Computed values

HSE06 predicts that Sb on the Sc site (SbSc) in double perovskite Ba2ScSbO6 (remark: further charges may be stable) has a transition level above valence band (+2/0) of 2.90 eV and a transition level below conduction band (+2/0) of 2.45 eV.

r2SCAN gives ZnInGaO4 (Cmcm) a nearest neighbours (Ga–O) of 1.82 Å, a nearest neighbours (Zn–O) of 1.91 Å and a nearest neighbours (In–O) of 2.12 Å.